Simulation summary

Experimentally, La2O3 (C-form, Ia-3) has an optical gap of 5.6 eV (film, onset of strong absorption, UV absorption edge). At the DFT-HSE06 level, lanthanum oxide (C2/m) shows a calculated direct band gap of 4.46 eV.